Calculated properties

At the DFT-HSE06 level, interstitial C near the interface of Si4O5N2 on Si(001) (0.7 Å into the Si from interface 2, bonded to 1 H + 3 Si at charge +2, bonded to 3 Si at charge -2) (remark: one site in one model; the defect moves or rebonds away from this site; this method missed its lab check) shows an energy of the +2/+1 charge transition level above the valence-band maximum of silicon of 0.16 eV, a distance of the (+2/+1) trap level below EC of Si of 0.97 eV, a thermodynamic charge-state transition energy (+2/+1) measured from the valence band top of amorphous Si4O5N2 of 2.37 eV, a separation between the amorphous Si4O5N2 conduction-band edge and the +2/+1 trap level, EC − Et of 3.64 eV, an energy of the +1/0 charge transition level above the valence-band maximum of silicon of 0.30 eV and a distance of the (+1/0) trap level below EC of Si of 0.83 eV.
According to HISS, an O vacancy in the interface region of SiO2 on Si(001), model 3 (0.4 Å from interface 1 on the amorphous SiO2 side) (remark: one site in one model; a metastable level in HSE06; the same calculation in HSE06 missed its lab check) has an energy of the +2/+1 charge transition level above the valence-band maximum of silicon of 0.38 eV.
At the DFT-r2SCAN level, interstitial hydrogen near the interface between HfO2 and Si(001) (0.8 Å into the amorphous HfO2 from interface 2, the lower (001) face of Si against HfO2, bonded to 1 O at charge +1, bonded to 2 Hf at charge -1) (remark: one site in one model; its depth differs with its charge; the same calculation in HSE06 missed its lab check) shows an energy of the +1/-1 charge transition level above the valence-band maximum of silicon of 0.59 eV.
At the TASK level, a Si vacancy with added H near the interface of HfSiO4 on Si(001) (3.1 Å into the Si from interface 1, the upper (001) face of Si against HfSiO4) (remark: one site in one model; one charge is only metastable; the defect moves or rebonds away from this site; its rebonding leaves an atom further out short of a bond; its depth differs with its charge; the same calculation in HSE06 missed its lab check) shows an energy of the +2/+1 charge transition level above the valence-band maximum of silicon of -1.03 eV.
At the DFT-HSE06 level, a single Si vacancy in the near-interface region of Si3N4 on (001)-oriented Si (5.4 Å deep on the Si side of interface 1, 4 Si bonds at the site) (remark: one site in one model; one charge is only metastable; this method missed its lab check) shows an energy of the +2/+1 charge transition level above the valence-band maximum of silicon of -0.13 eV, a distance of the (+2/+1) trap level below EC of Si of 1.25 eV, a thermodynamic charge-state transition energy (+2/+1) measured from the valence band top of amorphous Si3N4 of 1.42 eV, a separation between the amorphous Si3N4 conduction-band edge and the +2/+1 trap level, EC − Et of 3.03 eV, an energy of the +1/0 charge transition level above the valence-band maximum of silicon of -0.13 eV and a distance of the (+1/0) trap level below EC of Si of 1.25 eV.